Computed values

Task: estimate the LDA result for CaCr2As2 [P-3m1] (remark: not the ground state; doubtful: it relaxed to a cell whose proportions differ from the given one's by over 8%).
Answer: total magnetic moment per atom 0.19 μB/atom

Task: estimate the LDA (VWN) result for EuTi₂Ir₂ [No. 139] (lattice fixed to that of CaTi₂Ir₂).
Answer: total magnetic moment per atom 1.42 μB/atom

Task: estimate the LDA result for ZrVS4 [Cm].
Answer: total magnetic moment per atom 0.17 μB/atom

Q: What does HSE06 give for RbVBr₃ [No. 194] (remark: not the ground state)?
A: The total magnetic moment per atom is 0.60 μB/atom.

Task: estimate the r²SCAN+rVV10 result for HfVNi₂Ge₄ [No. 99].
Answer: total magnetic moment per atom 0.21 μB/atom

Q: What does rVV10 give for Ta₂WVS₈ [No. 25]?
A: The total magnetic moment per atom is 0.15 μB/atom.

Q: What does HSE06 give for CsVS2 [C2/c] (remark: doubtful: the run may have ended in a false, metastable or unconverged electronic or spin state)?
A: The total magnetic moment per atom is 0.19 μB/atom.

Q: What does TASK give for CuMn₂InS₄ [No. 121]?
A: The total magnetic moment per atom is 0.00 μB/atom.